DFT-HSE06 run on GdSn2TaV8O28 in Pc finished: calculated VBM–CBM gap = 4.06 eV
DFT-HSE06 run on tetragonal Mg7MoSn8Sb16 in P-4 finished: calculated VBM–CBM gap = 0.62 eV
DFT-HSE06 run on monoclinic Ag6Re2O8TeSe in P21 finished: calculated VBM–CBM gap = 2.30 eV
DFT-HSE06 run on rhombohedral Ca4Ga6O12(O2) in R3m finished: calculated VBM–CBM gap = 4.46 eV
DFT-HSE06 run on orthorhombic Al2SnS4 in Pccn finished: calculated VBM–CBM gap = 2.95 eV
r²SCAN+rVV10 run on orthorhombic CuHgBe2GaTe5 in C2221 finished: calculated VBM–CBM gap = 0.95 eV
DFT-HSE06 run on monoclinic CuAlGeSiP4 in Pc finished: calculated VBM–CBM gap = 1.32 eV
DFT-HSE06 run on orthorhombic InAl3Sb3As in Pmc21 finished: calculated VBM–CBM gap = 1.06 eV
DFT-r2SCAN run on Y2Si3O9 in P63/mcm finished: calculated VBM–CBM gap = 5.20 eV
DFT-HSE06 run on rhombohedral PdSnF6 in R-3 finished: calculated VBM–CBM gap = 4.20 eV
DFT-HSE06 run on CdZnGaAsS2 in P3m1 finished: calculated VBM–CBM gap = 1.58 eV
DFT-HSE06 run on BaMgPF in P4/nmm finished: calculated VBM–CBM gap = 2.46 eV
DFT-HSE06 run on orthorhombic Si6Se in Cmcm finished: calculated VBM–CBM gap = 0.63 eV
an optimally tuned hybrid run on Dy4O5S in P-3m1 (remark: 4f levels left out) finished: calculated VBM–CBM gap = 5.10 eV
DFT-r2SCAN run on tetragonal Hf2CuAu3 in P4/nmm finished: calculated VBM–CBM gap = 0.00 eV
DFT-HSE06 run on orthorhombic InGa4Sb5 in Imm2 finished: calculated VBM–CBM gap = 0.53 eV
DFT-HSE06 run on triclinic BaV8O21 in P-1 finished: calculated VBM–CBM gap = 2.41 eV
DFT-r2SCAN run on tetragonal LaGa6 in P4/nbm finished: calculated VBM–CBM gap = 0.00 eV
DD-RSH-CAM with spin-orbit coupling run on CdZnSi2P4 in I-4 finished: calculated VBM–CBM gap = 2.18 eV
DFT-r2SCAN run on triclinic NaSr4GdAg6(AsO4)6 in P1 finished: calculated VBM–CBM gap = 1.88 eV
DFT-HSE06 run on orthorhombic InAl2Sb3 in Cmc21 finished: calculated VBM–CBM gap = 1.25 eV
DFT-HSE06 run on tetragonal Ba2FeWO8 in I-4 finished: calculated VBM–CBM gap = 3.47 eV
DFT-HSE06 run on monoclinic Ba3BiO5 in P21/c finished: calculated VBM–CBM gap = 0.82 eV
r²SCAN+rVV10 run on tetragonal NaMgSb in P4/nmm finished: calculated VBM–CBM gap = 1.46 eV